We ran PBEsol on HSE06 geometries on the tantalum-strontium pair (Ta$_{\mathrm{Hf}}$–Sr$_{\mathrm{Hf}}$) in ZrHfO$_{4}$ in Pc (polar orthorhombic phase, alternating Hf/Zr (001) layers, charge state 0, S = 1/2, approximately C1 symmetry) (remark: this charge is never the stable one) and found that its net spin on all the Hf atoms is -0.01 electrons, its net spin on all the O atoms is 0.99 electrons, its net spin on all the Sr atoms is 0.02 electrons, its net spin on all the Ta atoms is 0.00 electrons and its net spin on all the Zr atoms is 0.00 electrons. When the reaction O-H* + Zr(NEtMe)4 → O-Zr(NEtMe)3* + HNEtMe (first ligand exchange) on hydroxyl-covered (0001) face of hexagonal La$_{2}$O$_{3}$ with an areal density of 10.0 OH nm⁻² (1.20 nm² surface cell) is calculated with transition-state theory on r2SCAN+rVV10 (remark: this method missed its lab check on barriers; crowded by its periodic images), the log10 of the rate constant of crossing the barrier in s⁻¹ (from the adsorbed state, 100 °C) is 11.2, the log10 of the rate constant of crossing the barrier in s⁻¹ (from the adsorbed state, 200 °C) is 11.5, the log10 of the rate constant of crossing the barrier in s⁻¹ (from the adsorbed state, 300 °C) is 11.8 and the log10 of the rate constant of crossing the barrier in s⁻¹ (from the adsorbed state, 400 °C) is 11.9.